Computed values

SrIrO4 [#15]
functional: r2SCAN meta-GGA
electron band mass: 2.50 mₑ

BaAlB4O8(OH)·H2O [#15]
functional: r2SCAN meta-GGA
electron band mass: 0.59 mₑ

K5O2Br [#63]
functional: r2SCAN+rVV10
electron band mass: 0.47 mₑ

KCrP2O5S2 [C2]
functional: r2SCAN meta-GGA
electron band mass: 1.70 mₑ